{"formula": "cubic cadmium sulfide", "sg": "F4̄3m", "case": "biaxially strained by -1% in the (110) plane", "xc": "DFT (PBEsol)", "remark": "doubtful", "mean clamped-ion dielectric constant": 6.431, "mean long-wavelength refractive index": 2.536, "expt.": "unstrained CdS (hawleyite, F-43m): refractive index 2.5 (at 589 nm); unstrained CdS (zincblende, F-43m): electronic permittivity 5.27"}